Q: What does r²SCAN give for beta-silver metavanadate in #8 (remark: signs depend on the cell's orientation)?
A: The EO coefficient r11 is 0.14 pm/V, the EO coefficient r13 is -0.05 pm/V, the EO coefficient r53 is -0.04 pm/V and the EO coefficient r23 is -0.04 pm/V.

Q: What does r2SCAN and r2SCAN+rVV10 give for ordered Mg0.5Cd0.5Te in #31 (remark: signs depend on the cell's orientation)?
A: The EO coefficient r33 is -4.06 pm/V, the EO coefficient r13 is 1.97 pm/V, the EO coefficient r51 is 1.86 pm/V, the EO coefficient r23 is 1.69 pm/V and the EO coefficient r42 is 1.62 pm/V.

Task: estimate the r²SCAN result for K2O3Pb2 in #199 (remark: signs depend on the cell's orientation).
Answer: EO coefficient r41 0.53 pm/V

Task: estimate the r2SCAN and r2SCAN+rVV10 result for ZnIn4P4S in R3m (remark: signs depend on the cell's orientation).
Answer: EO coefficient r33 -3.14 pm/V, EO coefficient r22 2.03 pm/V, EO coefficient r51 1.29 pm/V and EO coefficient r13 1.10 pm/V

Q: What does r2SCAN and r2SCAN+rVV10 give for SrHgGeSe4 in Ama2 (remark: signs depend on the cell's orientation)?
A: The EO coefficient r33 is -2.71 pm/V, the EO coefficient r23 is 2.53 pm/V, the EO coefficient r13 is -2.46 pm/V, the EO coefficient r42 is 2.07 pm/V and the EO coefficient r51 is 0.17 pm/V.

Task: estimate the r2SCAN and r2SCAN+rVV10 result for Al5CuTe8 in #5 (remark: signs depend on the cell's orientation).
Answer: EO coefficient r63 0.01 pm/V and EO coefficient r41 0.01 pm/V

Task: estimate the r2SCAN and r2SCAN+rVV10 result for C12H6N2O4Pb in #31 (remark: signs depend on the cell's orientation).
Answer: EO coefficient r33 -7.93 pm/V, EO coefficient r23 5.09 pm/V, EO coefficient r42 2.46 pm/V, EO coefficient r13 1.81 pm/V and EO coefficient r51 1.52 pm/V

Task: estimate the r²SCAN result for langasite-type CNGS (remark: signs depend on the cell's orientation).
Answer: EO coefficient r11 0.79 pm/V and EO coefficient r41 -0.18 pm/V

Task: estimate the r2SCAN and r2SCAN+rVV10 result for Ag3VSeS3 in R3m (remark: signs depend on the cell's orientation).
Answer: EO coefficient r33 1.30 pm/V, EO coefficient r13 0.27 pm/V, EO coefficient r22 -0.25 pm/V and EO coefficient r51 0.01 pm/V

Task: estimate the r²SCAN result for langasite in #143 (remark: signs depend on the cell's orientation).
Answer: EO coefficient r13 6.59 pm/V, EO coefficient r33 5.64 pm/V, EO coefficient r11 3.34 pm/V, EO coefficient r41 -1.68 pm/V, EO coefficient r22 1.47 pm/V and EO coefficient r51 0.42 pm/V

Q: What does r2SCAN and r2SCAN+rVV10 give for ordered GeSe1.5S0.5 in #8 (remark: signs depend on the cell's orientation)?
A: The EO coefficient r53 is 0.07 pm/V, the EO coefficient r21 is -0.07 pm/V, the EO coefficient r13 is -0.03 pm/V and the EO coefficient r62 is -0.01 pm/V.

Task: estimate the r2SCAN and r2SCAN+rVV10 result for AuBaBiSr in #216 (remark: signs depend on the cell's orientation).
Answer: EO coefficient r41 1.10 pm/V

Task: estimate the r²SCAN result for ordered CuBSe0.5S1.5 in #5 (remark: signs depend on the cell's orientation).
Answer: EO coefficient r41 0.26 pm/V and EO coefficient r22 0.08 pm/V

Q: What does r²SCAN give for MgNa2O4Si in #7 (remark: signs depend on the cell's orientation)?
A: The EO coefficient r51 is 0.10 pm/V, the EO coefficient r42 is -0.10 pm/V, the EO coefficient r33 is 0.08 pm/V and the EO coefficient r13 is 0.04 pm/V.

Task: estimate the r2SCAN and r2SCAN+rVV10 result for Ga7Te10 in #155 (remark: signs depend on the cell's orientation).
Answer: EO coefficient r11 1.92 pm/V and EO coefficient r41 0.29 pm/V

Task: estimate the r²SCAN result for BaGa2S6Si in #1 (remark: signs depend on the cell's orientation).
Answer: EO coefficient r33 -2.91 pm/V, EO coefficient r11 -2.71 pm/V, EO coefficient r43 2.13 pm/V, EO coefficient r21 2.08 pm/V, EO coefficient r32 2.01 pm/V and EO coefficient r62 1.98 pm/V

Task: estimate the r²SCAN result for B6Ba3F2O11 in #4 (remark: signs depend on the cell's orientation).
Answer: EO coefficient r52 0.34 pm/V and EO coefficient r43 0.23 pm/V

Q: What does r²SCAN give for CaN4Sr2W in #31 (remark: signs depend on the cell's orientation)?
A: The EO coefficient r33 is 3.64 pm/V, the EO coefficient r13 is -1.84 pm/V, the EO coefficient r23 is -1.84 pm/V, the EO coefficient r51 is -1.28 pm/V and the EO coefficient r42 is -0.99 pm/V.

Task: estimate the r²SCAN result for BGGS in #1 (remark: signs depend on the cell's orientation).
Answer: EO coefficient r31 -0.67 pm/V, EO coefficient r41 -0.67 pm/V, EO coefficient r13 -0.60 pm/V, EO coefficient r63 -0.56 pm/V, EO coefficient r52 -0.55 pm/V and EO coefficient r53 -0.47 pm/V

Q: What does r²SCAN give for CuLa3S7Si in #173 (remark: signs depend on the cell's orientation)?
A: The EO coefficient r33 is 1.01 pm/V, the EO coefficient r51 is 0.21 pm/V, the EO coefficient r13 is 0.17 pm/V and the EO coefficient r41 is -0.16 pm/V.

Q: What does r2SCAN and r2SCAN+rVV10 give for Au2O7Se2 in #32 (remark: signs depend on the cell's orientation)?
A: The EO coefficient r33 is -1.44 pm/V, the EO coefficient r42 is -1.06 pm/V, the EO coefficient r23 is -0.77 pm/V, the EO coefficient r51 is -0.63 pm/V and the EO coefficient r13 is -0.18 pm/V.

Task: estimate the r²SCAN result for IrSSi in #4 (remark: signs depend on the cell's orientation).
Answer: EO coefficient r41 -0.07 pm/V and EO coefficient r52 0.01 pm/V

Task: estimate the r²SCAN result for luzonite-type Ga0.75Al0.25As (remark: signs depend on the cell's orientation).
Answer: EO coefficient r41 -1.95 pm/V

Q: What does r²SCAN give for AlBiMg2O6 in #146 (remark: signs depend on the cell's orientation)?
A: The EO coefficient r13 is 3.54 pm/V, the EO coefficient r22 is 1.46 pm/V, the EO coefficient r11 is -1.33 pm/V, the EO coefficient r51 is 0.36 pm/V, the EO coefficient r33 is 0.35 pm/V and the EO coefficient r41 is 0.03 pm/V.

Task: estimate the r2SCAN and r2SCAN+rVV10 result for In2TeS2 in I41md (remark: signs depend on the cell's orientation).
Answer: EO coefficient r33 -2.11 pm/V, EO coefficient r51 -0.57 pm/V and EO coefficient r13 0.55 pm/V

Task: estimate the r²SCAN result for InAl2N3 in Cmc21 (remark: signs depend on the cell's orientation).
Answer: EO coefficient r33 -2.13 pm/V, EO coefficient r13 0.91 pm/V, EO coefficient r51 0.59 pm/V, EO coefficient r23 0.47 pm/V and EO coefficient r42 0.09 pm/V

Q: What does r²SCAN give for LaGeSbO6 in P312 (remark: signs depend on the cell's orientation)?
A: The EO coefficient r22 is 0.48 pm/V and the EO coefficient r41 is -0.16 pm/V.

Task: estimate the r²SCAN result for Ga2S2Se2Zn in #1 (remark: signs depend on the cell's orientation).
Answer: EO coefficient r42 -0.35 pm/V, EO coefficient r11 0.35 pm/V, EO coefficient r23 -0.33 pm/V, EO coefficient r53 0.31 pm/V, EO coefficient r51 0.19 pm/V and EO coefficient r13 0.18 pm/V

Task: estimate the r2SCAN and r2SCAN+rVV10 result for ordered Cd0.5Zn0.5Te in #115 (remark: signs depend on the cell's orientation).
Answer: EO coefficient r51 4.66 pm/V and EO coefficient r13 4.38 pm/V

Task: estimate the r²SCAN result for Li2O6SnTe in #34 (remark: signs depend on the cell's orientation).
Answer: EO coefficient r13 0.75 pm/V, EO coefficient r51 0.73 pm/V, EO coefficient r42 -0.52 pm/V, EO coefficient r23 -0.33 pm/V and EO coefficient r33 0.18 pm/V

Task: estimate the r²SCAN result for In2O6TiZn in #146 (remark: signs depend on the cell's orientation).
Answer: EO coefficient r33 15.1 pm/V, EO coefficient r13 6.35 pm/V, EO coefficient r51 2.85 pm/V, EO coefficient r11 -2.53 pm/V, EO coefficient r22 -0.41 pm/V and EO coefficient r41 0.30 pm/V

Q: What does r²SCAN give for SrPdWO6 in P312 (remark: signs depend on the cell's orientation)?
A: The EO coefficient r22 is 0.92 pm/V and the EO coefficient r41 is -0.33 pm/V.